## In6TeS2Se3 (space group #8), Te_S^{0} (site 2 of 2), 36-atom cell
r²SCAN+D3(BJ) results
average nearest-neighbor outward relaxation at the defect site: 0.117 Å
maximum host-atom displacement: 0.175 Å

## PtTe (space group #166), I_Te, 1 in 26
HSE06+D3(BJ) results
energy of substitution: 0.26 eV

## MgScGa (space group P63/mmc), (10-10) surface, 16.4 Å film
r²SCAN results
γ_surf: 1.67 J/m^2

## L21 AlFeCo2, In_Co, 1 in 16
vdW-DF2 results
near-E_F spin polarization: -44.02 %
net spin magnetization integrated over the cell: 38.38 Bohr magnetons
maximum spin magnetic moment on a single atom: 2.653 Bohr magnetons

## Cu2Au3Zr3(10-10) surface (space group #189), 17.8 Å film
HSE results
computed E_g: 0.00 eV

## AlIn2Sc4N7 (space group #12), Sc_In^{0}, 42-atom cell, from the pure elements
HSE results
remark: doubtful: it includes the strain energy of another functional's geometry
E_f: -4.82 eV

## FeNi5As (space group P4/mmm)
WC results
density of states N(E) averaged over approximately E_F ± 0.4 eV: 0.652 states/eV per atom
near-E_F spin polarization: -34.85 %
maximum spin magnetic moment on a single atom: 3.021 Bohr magnetons

## Nb5BaO8 (space group #83), Nb_i^{0}, 28-atom cell
GGA-PBEsol results
density of states N(E) averaged over approximately E_F ± 0.4 eV: 0.310 states/eV per atom

## BaSbGaS4 (space group P21/m), Cd substituting for Ga, 1 in 4
PET-OMat-S (machine-learned potential) results
energy of substitution: 1.66 eV

## NiBi4 (space group P4/nbm), (100) surface, 9.7 Å film
optB86b-vdW results
density of states N(E) averaged over approximately E_F ± 0.2 eV: 0.581 states/eV per atom

## Ga2BaGe2 (space group #63)
GGA-PBEsol results
density of states N(E) averaged over approximately E_F ± 0.2 eV: 0.171 states/eV per atom
G_H: 30.53 GPa
aggregate Young's modulus Y (VRH): 76.95 GPa
ν_VRH: 0.260
longitudinal wave velocity of the polycrystalline aggregate: 3.978 km s⁻¹
transverse sound velocity v_t of the polycrystalline aggregate: 2.264 km s⁻¹

## ordered Ge0.1875Si0.8125 (space group #1), V_Si^{0} (site 2 of 7), 32-atom cell
r²SCAN results
computed highest occupied to lowest unoccupied eigenvalue gap: 0.000 eV

## AlCu3Ca2Ge4 (space group #115), V_Ca^{0}, 30-atom cell, from the pure elements
AM05 results
remark: doubtful: it includes the strain energy of another functional's geometry
E_f: 3.66 eV

## ZnB2C8N8, atomically thin sheet
HSEsol results
conduction band minimum below the vacuum level: 3.99 eV

## YSO(110) surface (space group #64), 10.2 Å film
HISS+SOC results
computed lowest direct bandgap: 3.377 eV

## Fe2C, slab cut parallel to the (010) plane, about 10 Å thick, with Ni for the outermost Fe
GGA-PBEsol results
density of states N(E) averaged over approximately E_F ± 0.2 eV: 0.887 states/eV per atom
near-E_F spin polarization: -30.22 %
maximum spin magnetic moment on a single atom: 2.048 Bohr magnetons

## IrMgRbCl6 (space group #149)
GGA-PBEsol results
mean atomic volume: 27.8 Å³ per atom

## Ba4In3GaBi4 (space group P3m1)
r²SCAN results
formation energy from the elements: -0.76 eV/atom

## SnCa2O4(100) surface (space group #55), 11.5 Å film
HSE12s results
remark: doubtful: it includes the strain energy of another functional's geometry
γ_surf: 1.71 J/m^2

## Ba3Y4O9 (space group R3), Er substituting for Y (site 2 of 4), 1 in 8
GGA-PBEsol results
lattice parameter a: 6.043 Å
c-axis lattice parameter: 25.28 Å
doped-site bond distance d_avg, averaged over the 6 nearest neighbours: 2.276 Å
ΔV_atom/V_atom: -0.181 %

## MnCoPt2Ni2 (space group P2/m), (001) surface, 19.0 Å film
r²SCAN results
average nearest-neighbor distance: 2.569 Å
vertical distance between the film's topmost and bottommost nuclei: 17.06 Å
shortest interatomic distance d_min: 2.543 Å

## antiperovskite Ca3GeN, V_N^{0}, 35-atom cell
r²SCAN results
average nearest-neighbor outward relaxation at the defect site: 0.165 Å
maximum host-atom displacement: 0.166 Å

## Cu3Ni2Co3 (space group #160)
EAM (force field) results
single-crystal elastic constant C44: 57.66 GPa
ν_VRH: 0.304

## Al2NiCoIr2Zr2 (space group #115), V_Zr^{0}, 32-atom cell
GGA-PBEsol results
density of states N(E) averaged over approximately E_F ± 0.4 eV: 0.580 states/eV per atom
near-E_F spin polarization: 8.11 %
maximum spin magnetic moment on a single atom: 0.890 Bohr magnetons

## Mg3Se2Te(010) surface (space group #9), 6.5 Å film
MGGAC results
ionization potential (IP): 6.37 eV

## Ni3TiSi8 (space group #166), Pd_Ni (site 2 of 2), 1 in 12
r²SCAN results
density of states N(E) averaged over approximately E_F ± 0.4 eV: 0.361 states/eV per atom

## SmTlTe2 (space group R-3m)
TM results
remark: doubtful: it includes the strain energy of another functional's geometry
formation energy from the elements: -0.99 eV/atom

## SnAu2Y2(100) surface (space group #136), 11.7 Å film
HSE results
remark: doubtful: it includes the strain energy of another functional's geometry
γ_surf: 1.26 J/m^2

## Ba2SiSSe3 (space group #11), P_Se (site 1 of 2), 4.17% P
r²SCAN results
net spin magnetization integrated over the cell: 1 Bohr magnetons
maximum spin magnetic moment on a single atom: 0.402 Bohr magnetons

## ordered Hf0.5Zr0.5Se1.5Te0.5 (space group #6), Hf_i^{0}, 24-atom cell
HSE06+D3(BJ) results
computed highest occupied to lowest unoccupied eigenvalue gap: 0.000 eV

## PdTaTe2 (space group #14), atomically thin sheet, 2 layers
rVV10 results
cleaving energy: 0.50 J/m^2

## AlCu2TeSe2(100) surface (space group #36), 11.8 Å film
HISS results
work function: 6.18 eV